MgSnS2 (P4/nmm, no. 129), at p = 2 GPa
functional: r2SCAN+rVV10
average volume per atom: 23.7 Å^3/atom

cubic perovskite LaAlO3, +2% biaxial strain in (001), no Poisson relaxation
functional: revPBE+D3(BJ)
frequency of the lowest Γ-point optical mode (negative values denote imaginary frequencies): 146.4 cm^-1

YGa2AlN4 (P2/m)
functional: DFT (LDA)
⟨d⟩ from the Ga site to its 6 NNs: 2.154 Å

NaNi5F12 (Cmmm, no. 65)
functional: PBE+U
total magnetic moment per atom: 0.50 μB/atom